Computed values

We ran r²SCAN on HSE06 geometries on tin-site molybdenum in rutile SnO2 [P42/mnm] (charge 0, spin 1, about C2h symmetry, nucleus: Sn with 6 O at 2.06 to 2.07 Å, 3.72 Å from the atom with the most spin, mean of 2 alike) (remark: the isotropic part lacks core polarization) and found that its ¹¹⁹Sn isotropic hyperfine parameter is -113 MHz and its ¹¹⁹Sn dipolar hyperfine coupling T (A∥ = a_iso + 2T) is -2.31 MHz.